First-principles data

At the r²SCAN level, Cl at the Σ19 (116)[1-10] symmetric tilt grain boundary in bcc Mo (one solute atom per 0.61 nm²) (remark: this method missed its lab check) shows a segregation energy from a substitutional site in bulk Mo (negative if bound) (most stable site) of -3.20 eV.